Computed values

## sinoite (disilicon dinitride oxide), +1% biaxial strain in the (001) plane
HSE06@PBE results
calculated E_gap: 6.36 eV